Calculated properties

* reaction of adsorbed AlH(CH3)2F with adsorbed TiF3 to give adsorbed Al(CH3)2F and adsorbed TiHF3 on Al-terminated γ-TiAl(110): r²SCAN+rVV10//rev-vdW-DF2 (remark: this method puts whole depositions too far uphill; the energy of spin polarization is rev-vdW-DF2's; the slab's lower magnetic state isn't used) reaction energy at infinite separation of the adsorbed species -0.82 eV
* Al(C2H5)Cl* → AlCl* + C2H5* on Al/Co-terminated CoAl(110): rev-vdW-DF2 (remark: this method missed its lab check) forward activation barrier from the adsorbed reactant 0.34 eV
* Al2O3/4H-SiC(0001) stack, C atom (bonded to 1 H at 1.09 Å and 3 Si at 1.86 to 1.88 Å; 0.9 Å into the 4H-SiC from the interface at the C face (000-1) of 4H-SiC) in a stack: HSE06 hybrid DFT (remark: one small model of the interface) ground-state C partial charge from intrinsic atomic orbitals -0.98 e
* aqueous-phase conversion of [SiF2(OH)3]⁻ to [SiF3(OH)2]⁻ by HF with release of H2O: ωB97M-V/C-PCM//B3LYP-D4 with no outer waters (remark: not checked against measurements, and ωB97M-V/SMD's mean absolute error on binding constants is 8.1 log units) log K value for the reaction at 25 °C 7.8
* gas-phase reaction ZnHEt → ZnH2 + C2H4: r²SCAN-D4//PBE0-D3(BJ) (remark: not checked against measurements) reaction enthalpy change, ΔH_rxn (298 K) 110.0 kJ mol⁻¹
* bare Ru(0001), reaction Ru(cymene)(chd) → C16H21Ru* + H* (by C-H scission; Ru(cymene)(chd) = (1,3-cyclohexadiene)(p-cymene)ruthenium), 1.01 nm² cell, gas at 10 Pa: transition-state theory on r²SCAN+rVV10 (remark: this method missed its lab check on sticking probabilities; a higher saddle may lie on the way; crowded by its periodic images; with estimated vibrations) common logarithm of the rate coefficient for the reverse process (per second) at 250 °C 3.5, log10 of the reaction probability at 250 °C 0.0
* an O vacancy near the interface of Al2O3 on GaN(0001), 2.9 Å into the amorphous Al2O3 from interface 2, the N face, (000-1), of GaN against Al2O3, at a site bonded to 3 Al: r2SCAN meta-GGA (remark: one site in one model; a metastable level in HSE06; includes a wider rearrangement of the stack; a lower structure may be missing; the same calculation in HSE06 missed its lab check) defect transition level (+2/+1) above E_V of GaN 1.30 eV
* beta-Si3N4 (P63/m), Mn on Si's site, with the pure elements as reservoirs: rev-vdW-DF2 with HSE06 band edges (remark: not checked against measurements) E_form (E_F at midgap) 3.28 eV, energetically most favorable charge state, Fermi level halfway between VBM and CBM -1 e
* amorphous InGaZnO4 with a low mass density of 4.75 g cm⁻³, In atom (with a share of the trapped electrons; neighbours O at 2.14, 2.16, 2.45 and 2.48 Å; nearest metal In at 2.97 Å; 2.95 Å from the defect) at interstitial H (charge -1; as a hydroxyl; nearest metals Zn at 2.5 Å, In at 2.8 Å, Ga at 2.9 Å, In at 2.9 Å and Ga at 3.5 Å): HSE06 on r²SCAN geometries (remark: such values missed their lab check, which had only other elements; a learned potential made the glass; it may ionize in a larger cell; metals trap two of the electrons, and in HSE06 such forms are almost never as stable as charge +1; includes a lasting rearrangement of the glass) C_Q (e²qQ/h) of ¹¹⁵In 372 MHz, EFG tensor asymmetry 0.70
* an isolated pair of neutral S atoms, lowest electronic state found, relative to the separate atoms: scalar-relativistic MP2 (remark: not checked against measurements) interatomic potential energy U(r) at r = 1.6 Å -2.308 eV, interatomic potential energy U(r) at r = 1.8 Å -4.325 eV
* silicon (100) surface (2×1) whose dimers each carry one hydrogen atom and one OH group, with all the groups on the same side of the row, B atom (in BCl2; bonded to 2 Cl, and to O of the surface) of reacted BCl3 (split into BCl2HO (with OH from the slab, with no bond to the surface) and Cl (on Si)), coverage = 0.85/nm2: r²SCAN ΔSCF on r²SCAN+rVV10 geometries (remark: its lab check passed, but had no case like this; other products may be lower) B 1s XPS binding energy referred to the vacuum level of the surface before adsorption and calibrated to a single measured peak 197.49 eV
* substitutional P on the Se site of freestanding single-layer Janus MoSSe (2H phase): rev-vdW-DF2 (remark: such values missed their lab check) charge-state transition level (+/0) referenced to the VBM -0.31 eV, charge-state transition level (+/0) under the CBM 1.93 eV, vacuum-aligned ε(+1/0) -6.18 eV, charge-state transition level (0/-) referenced to the VBM 0.46 eV, charge-state transition level (0/-) under the CBM 1.15 eV, vacuum-aligned ε(0/-1) -5.40 eV
* Ta(CH3)3* dissociation into Ta(CH3)2* + CH3* on the nitrogen-terminated (10-11) surface of ε-TaN: rev-vdW-DF2 d(Ta–C) at the transition state for the bond being cleaved 3.00 Å, ν_imag of the transition state (magnitude, slab frozen) 57 1/cm, net Bader charge of the adsorbate at the transition state 0.19 e, ZPE correction to E_a,fwd 0.01 eV
* pair of neutral Ru and La atoms in vacuum, positive sign corresponds to δ+ on La, lowest electronic state obtained: scalar-relativistic r²SCAN net electric dipole at a pair distance of 1.4 Å 4.46 D, net electric dipole at a pair distance of 1.5 Å 4.52 D, net electric dipole at a pair distance of 1.6 Å 4.38 D, net electric dipole at a pair distance of 1.8 Å 3.91 D, net electric dipole at a pair distance of 2 Å 3.56 D
* the (-312) twin boundary in β-Ga2O3: r2SCAN meta-GGA (remark: not checked against measurements; a lower structure may exist) separation work 1.74 J m-2
* ordered Hf0.5Zr0.5O2 (Pc, no. 7), interstitial N, defect with net charge +1 in the polar orthorhombic polymorph, (001) planes occupied alternately by hafnium and zirconium: r2SCAN meta-GGA q_Bader(O) averaged over 2 atoms 3.8 Å from the defect center -1.33 e, net atomic charge from Bader analysis for one O atom 3.9 Å from the center of the defect -1.33 e, net atomic charge from Bader analysis for one O atom 4.3 Å from the center of the defect -1.32 e, net atomic charge from Bader analysis for one O atom 5.3 Å from the center of the defect -1.34 e
* CHC(ads) on HfN(100), mixed Hf–N termination, surface cell area 1.03 nm²: RPBE//rev-vdW-DF2 (remark: not checked against measurements; the surface itself rearranges; the program warned about an electronic state) ΔE_f per adsorbate at 8.8 nm^-2 vs. CH4(g) and H2(g), mean 4.09 eV, ΔE_f per adsorbate at 9.7 nm^-2 vs. CH4(g) and H2(g), mean 4.27 eV, ΔE_f per adsorbate at 10.7 nm^-2 vs. CH4(g) and H2(g), mean 4.43 eV
* loss of one F atom from adsorbed SiF3I to the surface, forming SiF2I* and F*, on Si-terminated NiSi2(111): optB88-vdW//rev-vdW-DF2 (remark: not checked against measurements) reaction energy at infinite separation of the adsorbed species -0.72 eV
* gaseous PtHMe3, name: hydridotrimethylplatinum: ωB97M-V//ωB97X-D3(BJ) energy of the optimised cation relative to the vertically ionised molecule -0.63 eV, energy of the optimised anion relative to the vertically formed anion -0.94 eV
* an O vacancy in amorphous In-Ga-Zn oxide (In:Ga:Zn = 5:1:6), 162-atom sample no. 4: HISS + transition-state theory with r²SCAN prefactors (remark: a learned potential made the glass; not checked against measurements) log10 of the defect diffusion coefficient in cm²/s for charge state +2 at 100 °C -18.8, log10 of the defect diffusion coefficient in cm²/s for charge state +2 at 200 °C -15.2, log10 of the defect diffusion coefficient in cm²/s for charge state +2 at 300 °C -12.8, log10 of the defect diffusion coefficient in cm²/s for charge state +2 at 400 °C -11.2
* ordered In0.75Al0.25As (P-43m, no. 215), Cr dopant on an Al site, atomically ordered alloy: r²SCAN+rVV10 with HSE06 band edges (remark: this method missed its lab check) highest stable charge q 1 e, minimum stable charge state -1 e
* amorphous SiO2 surface bearing 4.1 OH groups per nm², reaction O-H* + MoO2Cl2 → O-MoO2Cl* + HCl at a full inhibitor layer of bis(dimethylamino)dimethylsilane (bound by SiMe2(NMe2)2 + H* → SiC4H12N* + C2H7N; 2.1 per nm²), 1.45 nm² supercell: r²SCAN+rVV10 (remark: not checked against measurements; one patch of a glass that a learned potential made; the slab has a lower form) E_TS relative to the separated reactants -0.05 eV, activation energy from the adsorbed state 0.85 eV, ΔE_rxn (separated reactants → adsorbed products) -0.27 eV, energy of the separated products relative to the separated reactants 0.03 eV
* amorphous In-Zn oxide (In:Zn = 5:1), In atom (bonded to 5 O; to 6 O without the defect; 2.22 Å from the defect) at an O vacancy (charge +2; the missing O was bonded to 4 In; nearest metals In at 2.1 Å, In at 2.2 Å, In at 2.4 Å, In at 2.8 Å and In at 3.6 Å): r2SCAN meta-GGA (remark: not checked against measurements; a learned potential made the glass; without the cell's charged background, about 0.2 eV higher per unit of positive charge; with the core hole its sign may differ) In 1s binding energy shift in the initial-state approximation, relative to the In mean in the pristine film 0.16 eV, initial-state In 1s core-level binding energy shift relative to the same atom in the defect-free structure 0.34 eV
* Si-Si bond oxidation by H2O2 in water (silicon cluster model Si(OH)3-SiH3), explicit solvation by 3 extra waters, 1 molar etchant, oxidation in more than one elementary step: ωB97M-V/SMD//B3LYP-D4 (remark: this method missed its lab check) E_elec(PC) rel. to isolated reactants -596.2 kJ mol⁻¹
* gas-phase ion-pair formation e⁻ + MgMe(NH2) → Mg(NH2)⁺ + CH3⁻ + e⁻: CCSD(T)//ωB97X-D3(BJ) (remark: not checked against measurements) thermochemical threshold at 0 K 9.78 eV
* anatase (TiO2), Ti vacancy, defect charge of -4: r2SCAN meta-GGA (remark: such values missed their lab check) initial-state contribution to the O 1s XPS binding-energy shift from the pristine crystal, averaged over 4 atoms 2.0 Å from the defect centre -0.61 eV, initial-state contribution to the O 1s XPS binding-energy shift from the pristine crystal, averaged over 2 atoms 2.3 Å from the defect centre -0.82 eV, initial-state contribution to the O 1s XPS binding-energy shift from the pristine crystal, averaged over 2 atoms 3.9 Å from the defect centre -0.30 eV
* Ge (Fd-3m) doped with 0.781 at.% substitutional In (3.4×10²⁰ cm⁻³), non-SOC calculation, ordered array of neutral impurities, host at its undoped r2SCAN lattice constants, conduction band edge defined at L: r2SCAN meta-GGA (remark: not checked against measurements) rigid-band E_V − E_F of the undoped host at the same hole density 0.214 eV, N(E_F) of the undoped host with rigid bands at the same hole concentration 2.6e+21 per eV per cm³
* reaction ScCl3(CO)(g) + e⁻ → ScCl2(CO)⁺(g) + Cl(g) + 2e⁻: PBE0-D3(BJ)//ωB97X-D3(BJ) (remark: not checked against measurements) thermochemical threshold at 0 K 11.85 eV
* Ni (Fm-3m, no. 225), under (111)[11-2] shear, all other stress components relaxed: DFT (PBEsol) elastic strain energy per atom at a shear strain of 15.8% 44.1 meV per atom, elastic strain energy per atom at a shear strain of 17.5% 50.9 meV per atom
* Co6LiGe6 (P6/mmm, no. 191), r²SCAN geometry: HSE06 + Boltzmann transport with a constant mean free path (remark: the same calculation in r2SCAN missed its lab check; the mean Hall coefficient's sign depends on the scattering that is assumed; so anisotropic that a polycrystal's value can lie far from the mean) initial slope dρ_H/dB of the ordinary Hall resistivity for B ∥ a at 295 K (negative if electron-like) 1.75 ×10⁻¹⁰ m³/C, low-field ordinary Hall coefficient R_H at 295 K for B ∥ c -5.09 ×10⁻¹⁰ m³/C, ordinary R_H at 295 K (low-field limit, directional average, negative if electron-like) -0.528 ×10⁻¹⁰ m³/C
* amorphous mixed oxide of indium, gallium and zinc in the atomic proportions 1:3:2, H atom (of a hydroxyl; nearest O at 0.997 and 1.62 Å; its O has Ga at 1.84 Å (which has 4 O), In at 2.17 Å (6 O)) at interstitial H (charge +1; as a hydroxyl; nearest metals Zn at 2.4 Å, Ga at 2.4 Å, In at 2.7 Å, Zn at 3.1 Å and In at 3.1 Å): LAK on r²SCAN geometries (remark: such values missed their lab check, which had only other elements; a learned potential made the glass) ²H quadrupole coupling C_Q (eQV_zz/h) 0.194 MHz, EFG tensor asymmetry 0.05
* [WO(C2O4)(OH)2(H2O)](aq) + C2H2O4 ⇌ [WO2(C2HO4)(C2H2O4)(OH)(H2O)](aq), ligand, in any protonation state: oxalate: ωB97M-V/SMD//B3LYP-D4 with no outer waters (remark: not checked against measurements, and ωB97M-V/SMD's mean absolute error on binding constants is 8.1 log units) log K value for the reaction at 25 °C -7.3, standard reaction Gibbs energy at 25 °C 41.7 kJ mol⁻¹